Computed values

Q: What does r2SCAN with HSE06 band edges give for a Mg-for-Zn substitution in C1 N2 Zn1 in No. 122 (remark: further charges may be stable)?
A: The unpaired electron count at charge +1 is 1 and the unpaired electron count at charge 0 is 0.00.